DFT results

Q: What does rev-vdW-DF2//r2SCAN+rVV10 give for the etch step H2O2(g) → H2O (near the surface, with no covalent bond to it) + O (on its neighbour Si and the site's own Si), with the surface's Si-Si (the named bond) parted (the first reaction of H2O2 near the Si-Si back bond of (*Si)2Si(OH)2; once the site has reacted with 1 H2O) on H-terminated Si(111) with one H per top-layer Si atom (1.15 nm² cell) (remark: not checked against measurements)?
A: The binding energy of the reactant on the surface before reaction (negative if bound) is -0.50 eV and the ΔE_rxn (separated reactants → product) is -5.20 eV.

Q: What does r2SCAN + T-matrix and Boltzmann transport give for P(i) in cubic BAs (charge -1, no free-carrier scattering, 1e20 defects/cm³, 300 K, relaxation-time approximation) (remark: this method missed its lab check on dopants that give free carriers)?
A: The phonon frequency at 50% cumulative lattice thermal conductivity is 2.0 THz and the cutoff phonon mean free path for 50% accumulation of κ_lat is 740 nm.